According to HSE06, an interstitial B atom in 4H-carborundum (4H polytype, charge +2, spin 1/2, about C3v symmetry, nucleus: Si with 4 C at 1.87 to 1.94 Å, 2.46 Å from the atom with the most spin, mean of 3 alike) (remark: the isotropic part lacks core polarization) has a ²⁹Si A-tensor principal component of least magnitude of -44.4 MHz, an intermediate-magnitude principal value of the ²⁹Si hyperfine tensor of -45.7 MHz and a ²⁹Si A-tensor eigenvalue of greatest magnitude of -50.7 MHz.

At the HSE06 level, an interstitial Au atom in beta-trisilicon tetranitride (charge -2, spin 1/2, about Cs symmetry, nucleus: Si with 4 N at 1.68 to 1.74 Å, 5.54 Å from the atom with the most spin) (remark: this charge is never the stable one; the isotropic part lacks core polarization) shows a ²⁹Si A-tensor principal component of least magnitude of -18.6 MHz, an intermediate-magnitude principal value of the ²⁹Si hyperfine tensor of -18.6 MHz and a ²⁹Si A-tensor eigenvalue of greatest magnitude of -21.8 MHz.